Computed values

## CHCHO* dissociation to C2H2* + O* at the (321) surface of molybdenum
RPBE//rev-vdW-DF2 results
remark: not checked against measurements
reaction energy (each species adsorbed separately): -1.77 eV

## W(OH)* → W* + OH* on the W(110) surface
rev-vdW-DF2 results
remark: this method puts whole depositions too far uphill
reaction energy (each species adsorbed separately): 0.12 eV

## bare Cu(111) slab, reaction [C2H3O2]* + Hf(NMe2)4 → NMe2* + [C2H3O2]Hf(NMe2)3* (Hf(NMe2)4 = tetrakis(dimethylamido)hafnium) at a full inhibitor layer of acetic acid (bound by AcOH → C2H3O2* + ½ H2; 6.7 per nm²), less one molecule per cell,, supercell area of 1.48 nm²
optB88-vdW//r²SCAN+rVV10 results
remark: not checked against measurements
reaction energy (from the separated reactants to the adsorbed products): -0.93 eV

## the reaction Ni(tmeda)Cl2* + SiCl3* → Ni(tmeda)Cl* + SiCl4* on Si-terminated NiSi2(111), tmeda: tetramethylethylenediamine
optB88-vdW//rev-vdW-DF2 results
remark: this method puts whole depositions too far uphill
reaction energy (each species adsorbed separately): -0.61 eV

## Si2N2O with an amorphous structure, reaction Si-N + HBr → Si-Br + H-N of one molecule with one Si-N bond, attack on Si bonded to 1 O and 3 N, at one 1.73 Å bond chosen for a low-energy TS, the leaving N linking 3 Si with angles of 93° and 156° to that bond
r²SCAN+rVV10 results
remark: this method missed its lab check on reaction energies; a learned potential made the glass; the attacked bond doesn't fully break
reaction energy (from the free gas and the empty glass, negative if favourable): 0.29 eV

## amorphous MoO3 with 4.1 OH/nm² (model of the native oxide on Mo), reaction [C4H9S]* + HfCl4 → Cl* + [C4H9S]HfCl3 at a full inhibitor layer of butanethiol (bound by BuSH + OH* → C4H9S* + H2O; 4.1 per nm²), less one molecule per cell,, supercell area of 1.46 nm²
r²SCAN+rVV10 results
remark: not checked against measurements; one patch of a glass that a learned potential made
reaction energy (from the separated reactants to the separated products): 0.71 eV

## amorphous SiO2 surface bearing 4.1 OH groups per nm², reaction O-H* + HfCp(NMe2)3 → O-Hf(C5H5)(NMe2)2* + HNMe2 (HfCp(NMe2)3 = (cyclopentadienyl)tris(dimethylamido)hafnium) at a full inhibitor layer of trimethoxy(propyl)silane (bound by Si(nPr)(OMe)3 + H* → SiC5H13O2* + CH4O; 2.8 per nm²), supercell area of 1.45 nm²
r²SCAN+rVV10 results
remark: not checked against measurements; one patch of a glass that a learned potential made; the slab has a lower form
reaction energy (from the separated reactants to the separated products): 1.11 eV

## step in which adsorbed CH3NC(CH3)O and adsorbed O react to give adsorbed CH3C(O)NCH2 and adsorbed OH on Rh(111)
rev-vdW-DF2 results
remark: not checked against measurements
reaction energy (each species adsorbed separately): 0.10 eV

## amorphous Al2O3 surface bearing 7.2 OH groups per nm², reaction O-[C4H12NSi]* + MoOCl4 → O-MoCl4(O[C4H12NSi])* at a full inhibitor layer of bis(dimethylamino)dimethylsilane (bound by SiMe2(NMe2)2 + H* → SiC4H12N* + C2H7N; 1.8 per nm²), supercell area of 1.11 nm²
rev-vdW-DF2//r²SCAN+rVV10 results
remark: not checked against measurements; one patch of a glass that a learned potential made; the slab has a lower form
reaction energy (from the separated reactants to the adsorbed products): -0.69 eV

## the reaction CH2C(C)CH2* → CH2C(C)CH* + H* on Ru(10-11)
rev-vdW-DF2 results
remark: not checked against measurements
reaction energy (each species adsorbed separately): -0.15 eV

## amorphous HfO2 surface bearing 6.7 OH groups per nm², reaction O-H* + HfCp2Cl2 → O-Hf(C5H5)Cl2* + CpH (HfCp2Cl2 = dichlorobis(cyclopentadienyl)hafnium) at a full inhibitor layer of bis(dimethylamino)dimethylsilane (bound by SiMe2(NMe2)2 + H* → SiC4H12N* + C2H7N; 1.7 per nm²), supercell area of 1.19 nm²
rev-vdW-DF2//r²SCAN+rVV10 results
remark: not checked against measurements; includes a rearrangement of the surface; one patch of a glass that a learned potential made
reaction energy (from the separated reactants to the adsorbed products): -0.40 eV
reaction energy (from the separated reactants to the separated products): 0.06 eV

## loss of one Cl atom from adsorbed AlClI3 to the Al/Rh-terminated RhAl(110) surface, leaving AlI3* and Cl*
rev-vdW-DF2 results
remark: this method puts whole depositions too far uphill
reaction energy (each species adsorbed separately): -0.40 eV

## H loss from adsorbed Mo(NH3)(PF3) to give Mo(NH2)(PF3)* and H* on β-Mo2N(001) with Mo/N termination
rev-vdW-DF2 results
remark: this method puts whole depositions too far uphill
reaction energy (each species adsorbed separately): -1.04 eV

## decomposition of adsorbed CH2CNC to adsorbed CH2C and adsorbed CN on the Ni(111) surface
r²SCAN+rVV10//rev-vdW-DF2 results
remark: not checked against measurements
reaction energy (each species adsorbed separately): -0.79 eV

## hydrogen-passivated (2×1) reconstruction of the germanium (001) surface, outside the reaction site, reaction SiH2Cl* → SiH* + HCl(g) (elimination from an adsorbed fragment; the group's Cl leaves with one of its own H atoms) at the two atoms of one dimer (Ge-SiH2Cl and Ge-H), surface supercell of 2.56 nm²
ωB97M-V//r²SCAN+rVV10 results
remark: not checked against measurements
reaction energy (to the separated products): 2.79 eV
reaction energy (to the adsorbed products, before desorption): 2.55 eV
desorption energy of the gaseous product: 0.23 eV

## Cl transfer to the surface (MoOCl4* → MoOCl3* + Cl*) on the Si-terminated (112) slab of tetragonal MoSi2 with a preadsorbed O layer of 12.1 atoms nm⁻², A = 1.24 nm²
optB88-vdW//rev-vdW-DF2 results
remark: this method puts whole depositions too far uphill; the surface itself rearranges; an adsorbed state may be short-lived; it may split as it lands; the layer has a lower arrangement that the search missed; may include a further rebuilding of the surface; the products may have a lower form, or attract
reaction energy (each species adsorbed separately): 0.45 eV

## amorphous Si3N4 with 4.3 NH2 and 4.3 NH per nm², reaction NH2* + toluidine → C7H8N* + NH3 (toluidine = p-toluidine), 1.16 nm² cell
r²SCAN+rVV10 results
remark: not checked against measurements; its edge-sharing tetrahedra may be unusually reactive; one patch of a glass that a learned potential made; the slab has a lower form
reaction energy (from the separated reactants to the adsorbed products): -0.78 eV
reaction energy (from the separated reactants to the separated products): -0.28 eV
desorption energy of the gaseous product: 0.51 eV

## bare Co(0001) slab, reaction Ru(EtCp)2 → Ru(EtCp)* + EtCp* (Ru(EtCp)2 = bis(ethylcyclopentadienyl)ruthenium), supercell area of 0.84 nm²
optB88-vdW//r²SCAN+rVV10 results
remark: not checked against measurements
reaction energy (from the separated reactants to the adsorbed products, with the surface annealed): -2.02 eV

## HfSiO4 with an amorphous structure, reaction Hf-O + HCl → Hf-Cl + H-O of one molecule with one Hf-O bond, for one 2.11 Å bond chosen as representative, with 6 O around the Hf under attack and 1 Si plus 2 Hf around the leaving O, at 92° and 135° to the bond
PBE0-D3(BJ) on r²SCAN+rVV10 geometries results
remark: the same calculation in r2SCAN+rVV10 missed its lab check on reaction energies; a learned potential made the glass; other bonds change too; the search is unsure in glasses with a metal; the attacked bond doesn't fully break
reaction energy (from the free gas and the empty glass, negative if favourable): 0.80 eV

## the reaction Ti(N(CH3)2)2(NH)Cl* → Ti(N(CH3)2)2(NH)* + Cl* on N/Ti-terminated TiN(100)
rev-vdW-DF2 results
remark: this method puts whole depositions too far uphill
reaction energy (each species adsorbed separately): 0.91 eV

## otherwise clean Si(001)-2×1, strained by −1.5% in its plane, reaction SiH2Cl* → SiHCl* + H* (decomposition of an adsorbed fragment; the group's H moves to a surface Si atom that is three or more bonds from its site, and its Si atom bonds to a surface Si atom that is two bonds from its site) at the two atoms of one dimer (Si-SiH2Cl and Si-Cl), 2.29 nm² cell
rev-vdW-DF2//r²SCAN+rVV10 results
remark: not checked against measurements
reaction energy: -0.76 eV

## clean AlN(10-10), reaction MoO2Cl2 → MoO2Cl* + Cl* (dissociative adsorption), surface supercell of 0.93 nm²
r²SCAN+rVV10 results
remark: not checked against measurements
reaction energy (from the separated reactants to the product): -4.76 eV

## otherwise H-covered Si(001)-2×1, reaction SiH2Cl* + H* → SiH2* + HCl(g) (elimination from an adsorbed fragment; the group's Cl leaves with the other site's H, and its Si atom bonds to that site) at neighbouring atoms of two dimers in one row (Ge-SiH2Cl and Ge-H), 2.36 nm² cell
HSE06-D3(BJ)//r²SCAN+rVV10 results
remark: not checked against measurements
reaction energy (to the separated products): 1.85 eV
reaction energy (to the adsorbed products, before desorption): 1.60 eV
desorption energy of the gaseous product: 0.25 eV

## hydroxylated (-111) surface of monoclinic ZrO2, with 4.5 bridging OH groups per nm², reaction [C4H8O]H* + HfCl4 → [C4H8O]HfCl3* + HCl at a full inhibitor layer of butanal (bound by butanal + H* → C4H9O*; 3.0 per nm²), supercell area of 1.33 nm²
rev-vdW-DF2//r²SCAN+rVV10 results
remark: not checked against measurements; the separated products may be too high
reaction energy (from the separated reactants to the separated products): -1.09 eV

## transfer of the cyclo-C(CH2)CHCHCHCH ligand from the Ir adatom of Ir(cyclo-C(CH2)CHCHCHCH)* to the Ir(211) surface
rev-vdW-DF2 results
remark: this method puts whole depositions too far uphill
reaction energy (each species adsorbed separately): 0.44 eV

## splitting of chemisorbed SiBrI2 into adsorbed SiI2 and a bromine adatom on Si-terminated WSi2(112) with the tetragonal structure
optB88-vdW//rev-vdW-DF2 results
remark: not checked against measurements; a pose with a barely broken bond is lower
reaction energy (each species adsorbed separately): -0.57 eV

## SiCl3I(ads) → SiCl3(ads) + I(ads) on Si-terminated Mo3Si(110)
RPBE//rev-vdW-DF2 results
remark: not checked against measurements; an adsorbed state has a lower form, perhaps behind a barrier
reaction energy (each species adsorbed separately): -1.18 eV

## surface reaction SiHI* → SiH* + I* on the Ni-terminated δ-Ni2Si(100) surface (axes b < a < c)
RPBE//rev-vdW-DF2 results
remark: not checked against measurements
reaction energy (each species adsorbed separately): -0.45 eV

## reaction Ni(acac)2* + H* → Ni(acac)* + Hacac* on Al/Ni-terminated NiAl(110), Hacac: acetylacetone (enol), acac: acetylacetonate
rev-vdW-DF2 results
remark: this method puts whole depositions too far uphill
reaction energy (each species adsorbed separately): 0.13 eV

## reaction Co(tmeda)Cl2* + Si* → Co(tmeda)Cl* + SiCl* on Si-terminated CoSi2(111), tmeda: tetramethylethylenediamine
optB88-vdW//rev-vdW-DF2 results
remark: this method puts whole depositions too far uphill
reaction energy (each species adsorbed separately): -0.98 eV

## loss of SiCl2 from adsorbed cyclo[C(CH2CH3)(SiCl2)CHCHCHCH] to give EtCp(ads) and SiCl2(ads) on CsCl-type RuSi(110) with a terminating layer of Ru and Si
r²SCAN+rVV10//rev-vdW-DF2 results
remark: not checked against measurements
reaction energy (each species adsorbed separately): 0.05 eV

## cleavage of CH2NH* into CH2* and NH* on IrSi(011) terminated by Si (axis convention b < a < c)
optB88-vdW//rev-vdW-DF2 results
remark: not checked against measurements
reaction energy (each species adsorbed separately): 0.62 eV